Calculated properties

T2-MgAl2C2 (P-3m1) | r2SCAN+rVV10 | enthalpy of formation -0.20 eV per atom
HgP2 (P6_3/mmc) | r2SCAN+rVV10 | enthalpy of formation 0.04 eV per atom
Ti8CN3 (Cmmm) | r²SCAN | enthalpy of formation -1.29 eV per atom
Ba2YF7 (C2/c) | r2SCAN0 | enthalpy of formation -4.40 eV per atom